{"compound": "C11H18N6", "space_group": "#2", "method": "r²SCAN+rVV10", "m* of holes at 6° from the a-axis [m_0]": 2.1, "hole effective mass along [010] [m_0]": 5.6}
{"compound": "sodium lanthanum scandium selenide (Na3La2ScSe6)", "space_group": "#12", "method": "r²SCAN+rVV10", "Sc NQCC (absolute value) [MHz]": 2.26, "highest nuclear quadrupole resonance frequency of scandium [MHz]": 0.478}
{"compound": "C12H11IN2S", "space_group": "Cc", "method": "hybrid DFT (HSE06)", "calculated electronic band gap [eV]": 3.9}
{"compound": "barium indium arsenide (Ba11InAs9)", "space_group": "#45", "method": "r²SCAN+rVV10", "n(Ba 5p) per atom summed over filled states": 6.0, "Ba 5p-band center vs. VBM (occupied states) [eV]": -13.41, "n(In 5s) per atom summed over filled states": 1.2, "In 5s-band center vs. VBM (occupied states) [eV]": -5.72, "n(In 5p) per atom summed over filled states": 2.0, "n(As 4s) per atom summed over filled states": 1.8}
{"compound": "(NH4)2NbOF5", "space_group": "#15", "method": "r²SCAN+rVV10", "Vzz at the Nb nucleus [×10²¹ V/m²]": -6.95, "electric field gradient asymmetry η at the niobium nucleus": 0.44, "Nb NQCC (absolute value) [MHz]": 53.8, "highest nuclear quadrupole resonance frequency of niobium [MHz]": 8.82, "Vzz at the O nucleus [×10²¹ V/m²]": -3.56, "electric field gradient asymmetry η at the oxygen nucleus": 0.38}
{"compound": "tungsten molybdenum platinum nitride (WMo2PtN)", "space_group": "#123", "method": "DFT (r2SCAN)", "atomic volume [A^3/atom]": 14}
{"compound": "cesium mercury niobium chloride (CsHgNbCl6)", "space_group": "#149", "method": "r²SCAN+rVV10", "average Cs Bader charge [e]": 0.91, "average Hg Bader charge [e]": 0.18, "average Nb Bader charge [e]": 2.41, "average Cl Bader charge [e]": -0.58}
{"compound": "rhodium monotelluride (RhTe)", "space_group": "#14", "method": "DFT (r2SCAN)", "mean Rh Bader volume [Å^3]": 17.8, "mean Te Bader volume [Å^3]": 23.1}